Simulation summary

Task: estimate the PBEsol + transition-state theory with r²SCAN vibrations result for cubic Al3Sc [Pm-3m] (at stoichiometry) (remark: the same calculation in r2SCAN missed its lab check on diffusion in compounds; a lower path may exist).
Answer: Arrhenius activation energy of the Sc net-transport diffusion coefficient (not the tracer one) at 300 °C 3.97 eV, base-10 logarithm of the net-transport diffusion coefficient of scandium, as distinct from its tracer value, in cm²/s at 100 °C -53.0, base-10 logarithm of the net-transport diffusion coefficient of scandium, as distinct from its tracer value, in cm²/s at 300 °C -34.3 and base-10 logarithm of the net-transport diffusion coefficient of scandium, as distinct from its tracer value, in cm²/s at 400 °C -29.1